[r2SCAN] Ru3H (P6322): shear modulus G = 183 GPa, modulus of elasticity in tension = 463 GPa
[r2SCAN] B2As (C2/m): shear modulus G = 47 GPa, modulus of elasticity in tension = 108 GPa
[r2SCAN] Lu2Ta3ReRu9Sn5 (I-4m2): shear modulus G = 118 GPa, modulus of elasticity in tension = 299 GPa
[r2SCAN+U] Ti3Ru2Ir3Si2O20 (Cmmm): shear modulus G = 123 GPa, modulus of elasticity in tension = 321 GPa
[r2SCAN] orthorhombic Mn2Ca2LiP3 (Cmcm, orthorhombic): shear modulus G = 36 GPa, modulus of elasticity in tension = 88 GPa
[PBEsol] tetragonal AgPd5Ni3 (I4mm, tetragonal): shear modulus G = 67 GPa, modulus of elasticity in tension = 181 GPa
[r2SCAN] V3O4 (I4/mmm): shear modulus G = 104 GPa, modulus of elasticity in tension = 266 GPa
[r2SCAN] hexagonal Be4FeTi (P-6m2, hexagonal): shear modulus G = 101 GPa, modulus of elasticity in tension = 239 GPa
[r2SCAN] orthorhombic Ni2FeSi3 (Pnma, orthorhombic): shear modulus G = 101.3 GPa, modulus of elasticity in tension = 255 GPa
[r2SCAN] rhombohedral Zn3IrU2 (R-3m, rhombohedral): shear modulus G = 50 GPa, modulus of elasticity in tension = 130 GPa
[r2SCAN] CdF2 (P42/mnm): shear modulus G = 17 GPa, modulus of elasticity in tension = 47.1 GPa; vs measured: CdF2 (fluorite, Fm-3m): shear modulus = 32.62 GPa (295 K, Hill average of single-crystal constants, ultrasonic pulse)
[r2SCAN] monoclinic FeCoLi4S4 (Cm, monoclinic): shear modulus G = 15 GPa, modulus of elasticity in tension = 40 GPa
[r2SCAN] FeGa (Pnma): shear modulus G = 35 GPa, modulus of elasticity in tension = 97 GPa
[r2SCAN] TiMn3C (P4/nmm): shear modulus G = 101 GPa, modulus of elasticity in tension = 232 GPa
[r2SCAN+rVV10] ZnGaTe2I (C2221): shear modulus G = 18 GPa, modulus of elasticity in tension = 46 GPa
[r2SCAN] cubic InCs2SbCl6 (Fm-3m, cubic): shear modulus G = 8 GPa, modulus of elasticity in tension = 21 GPa